With r²SCAN+D4 with independent particles and HSE06's gap, at long wavelengths, we obtain for silicon diarsenide (SiAs2) [Pnma] a static birefringence Δn (IPA) of 0.266 and a long-wavelength refractive index (IPA) of 3.17.
Calculations on CuAlGeSe4 [I-4] with r²SCANh yield a total magnetic moment per atom of 0.00 μB/atom.
With r²SCAN+rVV10, we obtain for the (210) surface of MgZnTe2 [P-4m2] a surface energy per unit area of 0.56 J/m2.
Calculations on Sc2GeTe4 [R-3m] with r²SCAN, without spin-orbit coupling, over all directions yield an effective mass of electrons of 1.47 m₀.
With r²SCAN, we obtain for the (010) surface of alpha-PbO2-type SnO2 [Pbcn] a surface energy per unit area of 1.64 J/m2.
With HSE06, we obtain for BiTa3O9 [P2_1/m] a cell volume per atom of 13.0 Å3/atom.
Calculations on Co3Si [P6_3/mmc] with r²SCAN yield a formation energy from the elements of -0.14 eV atom⁻¹.
Calculations on BaSbO2Cl [Cmcm] with r²SCANh yield a formation energy from the elements of -2.33 eV atom⁻¹.
Calculations on Cu2CdSnTe3S [Cm] with r²SCAN+rVV10 yield a r2SCAN Boltzmann-transport lattice thermal conductivity κl along the best-conducting direction at room temperature of 4.39 W/m-K.
With r²SCAN+rVV10, we obtain for neodymium oxycarbonate (Nd2O2(CO3)) [Cmcm] a density of 5.87 g cm⁻³ and a decomposition energy ΔEd (compound minus competing phases) of -66 meV/atom. Experiment gives Nd2O2(CO3) (P63/mmc) a density of 5890 kg/m³, or 5.89 g/cm³.
With r²SCAN, we obtain for the (001) surface plane of tetragonal yttrium oxyfluoride [P4/nmm] a surface energy per unit area of 1.01 J/m2.
Calculations on ZnAlPSe [Pmn2_1] with r²SCAN+rVV10 yield a total magnetic moment per atom of 0.00 μB/atom.